Calculated properties

| compound | system | theory | remark | result |
|---|---|---|---|---|
| amorphous SiO2 with 4.1 OH per nm² | band of the symmetric Si-C stretch of CH3 bonded to Si (one mode per cell) at the reacting site before the step O-H* + O-SiMe2(NMe2)* → (O)2SiMe2* + HNMe2 (earlier: SiMe2(NMe2)2 binds at O-H and loses NMe2 as HNMe2), 1.5 nm² cell | r2SCAN+rVV10 | such values missed their lab check in r2SCAN+rVV10; one small patch, and a learned potential made the glass; less sure, as it couples to atoms that were held | harmonic wavenumber 718 cm-1 |
| Si(110) covered with hydrogen except at the reacting site | band of the Si-H stretch of SiH2 bonded to C and Ge (2 modes per cell) at the reacting site after the step SiH3CH3(g) → SiH2CH3* + H* (at two bonded surface atoms (bare Ge and bare Ge)), 1.3 nm² cell | DFT-PBEsol | the product may have lower forms | harmonic wavenumber (intensity-weighted mean) 2134 cm-1 |
| hydroxylated α-Al₂O₃(0001) surface with 15.3 bridging OH groups per nm² | band of the Al-O stretch of OH bonded to two Al and Zn (one mode per cell) at the reacting site after the step O-SiMe3* + ZnEt2 → O-ZnEt* + SiMe3Et (earlier: SiMe3(NMe2) binds at O-H and loses NMe2 as HNMe2), 1.4 nm² cell | r2SCAN+rVV10 | such values missed their lab check in r2SCAN+rVV10; the product may have lower forms; less sure, as it couples to atoms that were held | harmonic wavenumber 670 cm-1 |
| ferroelectric orthorhombic HfO₂ | (N_O–Zr_Hf) defect complex, charge +1, at a 3-fold site of O, C1 symmetry, local vibrational mode: the only one | PBEsol at r2SCAN's lattice | its lab check passed, but had no case like this; the structure may be metastable in r2SCAN; may lie within the host's longitudinal optical band | harmonic wavenumber 809 cm-1 |